First-principles data

| crystal | space group | system | method | remark | result |
|---|---|---|---|---|---|
| Ti$_{4}$MoIr$_{5}$ | P4/mmm | (110) slab, 6.1 Å film | r2SCAN | - | avg. NN distance r$_{NN}$ 2.598 Å; film thickness t from the outermost nuclear positions 4.615 Å; minimum distance between any two atoms 2.486 Å |
| La$_{2}$Ru$_{3}$Ni | R$\bar{3}$m | - | PBEsol | doubtful: the average over energy may be far from the value at the Fermi level itself, and can even change the other way | near-Fermi-level density of states (DOS, window half-width ≈ 0.4 eV) 0.936 states/eV per atom |
| Al$_{2}$BNAsP | Cm | - | PET-OMAD-S (machine-learned potential) | - | mixing energy relative to Al$_{2}$BNP$_{2}$ and Al$_{2}$BNAs$_{2}$ in the Cm structure -6.582 meV per atom |
| CsAgF$_{3}$ | I4/mcm | O-for-F substitution (O$_{\mathrm{F}}$) (5-fold site), 8.33% O | r²SCAN+rVV10 | - | near-Fermi-level density of states (DOS, window half-width ≈ 0.4 eV) 0.444 states/eV per atom |